Ba7SrTi8O24 in I4mm, interstitial F; r2SCAN, against HSE06's band edges; donor level below the CBM: 1.17 eV; E_A − E_V: 2.15 eV; trap depth of the deepest defect level, relative to the nearest band edge: 1.17 eV
Y2ScN3 in P-3m1, interstitial Li; a hydrogen-like model (on r2SCAN's band mass) (remark: a hydrogen-like estimate); donor level below the CBM: 0.00 eV; trap depth of the deepest defect level, relative to the nearest band edge: 0.00 eV
Bi2Te3 in C2/m, interstitial F; r2SCAN+rVV10, against HSE06's band edges; donor level below the CBM: 0.25 eV; E_A − E_V: 0.29 eV; trap depth of the deepest defect level, relative to the nearest band edge: 0.25 eV
tungsten diselenide (WSe2) in No. 194, interstitial nickel atom; r2SCAN+rVV10, against HSE06's band edges (remark: relaxed again to a volume 9% larger than its try's); donor level below the CBM: 1.34 eV; trap depth of the deepest defect level, relative to the nearest band edge: 0.16 eV